Calculated properties

1. step in which adsorbed N₂H₄ and adsorbed CH₃O react to give adsorbed CH₃OH and adsorbed NH₂NH on Hf/N-terminated HfN(100): harmonic transition-state theory on rev-vdW-DF2 (remark: this method missed its lab check on barriers) log10(k_rev/s⁻¹) at 300 °C, per site at unit coverages 12.2
2. reaction ZrCp2Cl2* → ZrCp2Cl* + Cl* on Si-terminated ZrSi2(021) (axes c < a < b): harmonic transition-state theory on RPBE//rev-vdW-DF2 (remark: DFT didn't follow the whole path) log10(k_rev/s⁻¹) at 300 °C, per site at unit coverages 4.2, log₁₀ of the surface reaction probability per collision from the gas phase at 300 °C -16.5
3. AlH(CH₃)₂* → Al(CH₃)₂* + H* on I-precovered Al/Sc-terminated Al₃Sc(111) (5.2 I/nm²), A = 1.16 nm²: harmonic transition-state theory on rev-vdW-DF2 (remark: this method missed its lab check on clean surfaces' barriers; the layer rearranges into a higher form than its reference, and a lower one may exist) log10(k_rev/s⁻¹) at 300 °C, per site at unit coverages 9.9
4. reaction Ir(MeCp)(chd)* + O* → Ir(cyclo[CH2CHCHCHCHCH])(MeCp)* + OH* on Ir(100), chd: 1,3-cyclohexadiene: harmonic transition-state theory on optB88-vdW//rev-vdW-DF2 (remark: the same calculation in rev-vdW-DF2 missed its lab check on barriers; a bond is so stretched that an adsorbate may be little more than its pieces; an adsorbate's ring lies on the surface, and has nearly left its metal; DFT didn't follow the whole path) log10(k_rev/s⁻¹) at 300 °C, per site at unit coverages -2.4
5. Si₃H₈(ads) → SiH₃SiH₂(ads) + SiH₃(ads) on Si-terminated MoSi₂(112) (tetragonal phase) precovered with 4.0×10¹⁴ N(CH₃)₂ per cm², A = 1.24 nm²: harmonic transition-state theory on rev-vdW-DF2 (remark: this method missed its lab check on clean surfaces' barriers; an adsorbed state may be short-lived; only an estimate, as no saddle converged) log10(k_rev/s⁻¹) at 300 °C, per site at unit coverages -4.0
6. the reaction SiCl4* → SiCl3* + Cl* on Ni-terminated δ-Ni2Si(100) (axes b < a < c) precovered with 13.4 Si per nm², 1.05 nm² cell: harmonic transition-state theory on r2SCAN+rVV10//rev-vdW-DF2 (remark: the same calculation in rev-vdW-DF2 missed its lab check on clean surfaces' barriers; the surface itself rearranges; the saddle is mainly another motion than the bond's breaking) log10(k_rev/s⁻¹) at 300 °C, per site at unit coverages -9.9
7. SiH₄* → SiH₃* + H* on Ni/Si-terminated NiSi(111) with 1.9 Me-amd per nm², 1.54 nm² cell, Me-amd: N,N'-dimethylacetamidinate: harmonic transition-state theory on rev-vdW-DF2 (remark: this method missed its lab check on clean surfaces' barriers; the layer rearranges into a higher form than its reference, and a lower one may exist; the search may have missed a lower arrangement of the layer) log10(k_rev/s⁻¹) at 300 °C, per site at unit coverages 1.3
8. reaction Cl2* → 2 Cl* on Si-terminated C49-TiSi2(021) (axes a < c < b): harmonic transition-state theory on optB88-vdW//rev-vdW-DF2 (remark: the same calculation in rev-vdW-DF2 missed its lab check on barriers; no saddle, as the path falls straight to the products; a reactant or product has no intact minimum) log10(k_rev/s⁻¹) at 300 °C, per site at unit coverages -24.5
9. *SiHI₃ → *SiHI₂ + *I on Mo₅Si₃(110) (Si-terminated): harmonic transition-state theory on RPBE//rev-vdW-DF2 (remark: it probably has a faster way to split; DFT didn't follow the whole path) log10(k_rev/s⁻¹) at 300 °C, per site at unit coverages -7.7, log₁₀ of the surface reaction probability per collision from the gas phase at 300 °C -10.4
10. reaction Ni(iPr-amd)2* → Ni(iPr-amd)* + iPr-amd* on Al/Ni-terminated NiAl(110), iPr-amd: N,N'-diisopropylacetamidinate: harmonic transition-state theory on RPBE//rev-vdW-DF2 log10(k_rev/s⁻¹) at 300 °C, per site at unit coverages -6.9, log₁₀ of the surface reaction probability per collision from the gas phase at 300 °C -19.9
11. the reaction H2* → 2 H* on Mo(321) precovered with 3.6 N(CH3)2 per nm², 1.11 nm² cell: harmonic transition-state theory on optB88-vdW//rev-vdW-DF2 (remark: the same calculation in rev-vdW-DF2 missed its lab check on clean surfaces' barriers) log10(k_rev/s⁻¹) at 300 °C, per site at unit coverages 1.9, log10 of the reactive sticking coefficient at 300 °C, neglecting site blocking by the layer -0.1
12. elementary step AlH(CH₃)₂Cl(ads) + Cu(ads) → Al(CH₃)₂Cl(ads) + CuH(ads) on θ-CuAl₂(101) (Al/Cu termination): harmonic transition-state theory on optB88-vdW//rev-vdW-DF2 (remark: the same calculation in rev-vdW-DF2 missed its lab check on barriers; the saddle has no imaginary mode on a rigid slab) log10(k_rev/s⁻¹) at 300 °C, per site at unit coverages 9.4
13. the reaction Al(CH3)3* → Al(CH3)2* + CH3* on Al/Co-terminated CoAl(110) precovered with 14.3 Al per nm², 0.91 nm² cell: harmonic transition-state theory on r2SCAN+rVV10//rev-vdW-DF2 (remark: the same calculation in rev-vdW-DF2 missed its lab check on clean surfaces' barriers; an adsorbed state may be short-lived; no saddle, as the path falls straight to the products; the slab's lower magnetic state isn't used; DFT didn't follow the whole path) log10(k_rev/s⁻¹) at 300 °C, per site at unit coverages 9.9
14. reaction Ru(acac)* → Ru(CH₃C(O)CHC(CH₂)O)* + H* on Ru(10-11), acac: acetylacetonate: harmonic transition-state theory on optB88-vdW//rev-vdW-DF2 (remark: the same calculation in rev-vdW-DF2 missed its lab check on barriers) log10(k_rev/s⁻¹) at 300 °C, per site at unit coverages 7.1
15. the reaction Al(CH3)3* → Al(CH3)2* + CH3* on Al/Ir-terminated IrAl(110) precovered with 15.6 Ir per nm², 1.02 nm² cell: harmonic transition-state theory on rev-vdW-DF2 (remark: this method missed its lab check on clean surfaces' barriers; an adsorbed state may be short-lived; no saddle, as the path falls straight to the products; may be too fast, as any rise to the separated fragments isn't counted; a reactant or product has no intact minimum) log10(k_rev/s⁻¹) at 300 °C, per site at unit coverages 9.7
16. dissociation of adsorbed Ta(CH₃O)₅(NH₂) to adsorbed Ta(CH₃O)₄(NH₂) and CH₃O on N-terminated ε-TaN(10-11): harmonic transition-state theory on r2SCAN+rVV10//rev-vdW-DF2 (remark: the same calculation in rev-vdW-DF2 missed its lab check on barriers; a bond is so stretched that an adsorbate may be little more than its pieces; an earlier saddle may be higher; no saddle was found on the path) log10(k_rev/s⁻¹) at 300 °C, per site at unit coverages -7.1